Crystal; Space group; System; Functional; Remark; Result; experiment
calcium zirconium titanium oxide Ca3ZrTi2O9; P4/mmm; -; PBE0; -; theoretical minimum direct band gap 4.154 eV; -
H2MnO2; C2/m; +1% uniaxial strain along [100]; rev-vdW-DF2; -; net magnetization 0.0 μB/atom; -
zinc manganese telluride ZnMnTe2; Cm; -; GGA-PBEsol; -; max. atomic spin moment m_s 3.946 μ_B; -
CoCdH3; Cmcm; at 4 GPa; rVV10; -; theoretical band-gap energy 0.0 eV; -
YLuO3; P-3m1; +1% biaxial strain in the (0001) plane, other dimensions held; HSE06@PBE; -; theoretical minimum direct band gap 6.106 eV; -
iron silicide FeSi; P6_3/mmc; starting from the wurtzite structure; DFT-LDA; -; net magnetization 0.8 μB/atom; FeSi (phase not stated): saturation moment per atom 0.1 μB (5 K, disordered alloy, per Fe atom, magnetisation measurements)
Ge2BiSbS5; R3m; -; DFT-LDA; doubtful: it includes the strain energy of another functional's geometry; heat of formation -0.3 eV per atom; -
TiSiC2; P6_3mc; -; SevenNet-0 (machine-learned potential); -; heat of formation -0.3 eV per atom; -
intermetallic NiCuAl2; P4/mmm; under biaxial strain of +4.5% in the (001) plane, other dimensions fixed; PET-OMAD-S (machine-learned potential); -; "strain energy 39.21 meV/atom; mean biaxial stress (tension positive) 10.29 GPa"; -
ordered Sn0.25Si0.75; P-3m1; using the GeSi3 cell parameters; SCAN; -; DOS near E_F (about ±0.2 eV) 0.079 states/eV per atom; -
ZnSiO3; C2/m; +2% uniaxial strain along [010]; DFT-LDA; -; theoretical minimum direct band gap 2.647 eV; -
InGa2As2P; P3m1; using the InAl2As2P cell parameters; GGA-PBEsol; -; "average distance from each atom to its closest neighbor 2.455 Å; mean distance between the gallium site and the 4 closest atoms 2.451 Å"; -
Zr6TiGeO16; C2; (001) in-plane biaxial strain of -3.6%; SevenNet-l3i5+D3(BJ) (machine-learned potential); -; mean atomic volume 11 Å³/atom; -
yttrium scandium phosphide Y3ScP4; Pm-3m; -; MS2; -; theoretical band-gap energy 0.0 eV; -
GaAl3B2As6; Cm; (001) in-plane biaxial strain of -1%; DFT-LDA; -; hole effective mass (harmonic mean over directions) 0.202 m_e; -
ordered PbS0.5Se0.5; R-3m; -; rev-vdW-DF2; -; "crystal density 7.821 g cm⁻³; average distance from each atom to its closest neighbor 3.013 Å; length of lattice vector a 4.289 Å; unit-cell parameter c 21.01 Å; minimum distance from Pb to any other atom 2.994 Å"; -
FeCoO4; -; sheet; PBE+U; -; "DOS near E_F (about ±0.2 eV) 0.394 states/eV per atom; spin polarization near E_F 66.53 %; max. atomic spin moment m_s 3.685 μ_B"; -
strontium zirconium titanium oxide Sr4ZrTi3O12; Pmmm; (010) in-plane biaxial strain of +1%; GGA-PBEsol; -; "strain energy 2.464 meV/atom; mean biaxial stress (tension positive) 3.401 GPa"; -
cadmium zinc oxide Cd2ZnO3; C2/m; using the Sn2ZnO3 cell parameters; GGA-PBEsol; -; DOS near E_F (about ±0.4 eV) 0.335 states/eV per atom; -
ordered WS1.5Te0.5; P3m1; [1-100] axis strained uniaxially by -1.2%; PBE+D3(BJ); -; "hole effective mass (harmonic mean over directions) 0.797 m_e; strain energy 1.949 meV/atom; axial stress under uniaxial loading (tensile positive) -2.700 GPa"; -
nickel tin bromide NiSnBr6; R3; -; rev-vdW-DF2; -; mean atomic volume 28 Å³/atom; -
Mg6ZnSn; P4/mmm; -; GGA-PBE; -; DOS near E_F (about ±0.2 eV) 0.419 states/eV per atom; -
Ca3Ga8; Immm; -; DFT-LDA; -; DOS near E_F (about ±0.4 eV) 0.362 states/eV per atom; -
CrSi2; P6422; -; r²SCAN; -; hole effective mass (harmonic mean over directions) 1.150 m_e; hole mass 5 m_e (C40, density-of-states, approximate)